When Ni(C2H4)Cl adsorbed on Al-terminated Ni2Al3(10-11) is calculated with r²SCAN+rVV10//rev-vdW-DF2 (remark: the same calculation in rev-vdW-DF2 missed its lab check; a bond is so stretched that an adsorbate may be little more than its pieces), the energy of formation from Ni(s), CH$_{4}$(g), HCl(g) and H$_{2}$(g) is -1.03 eV.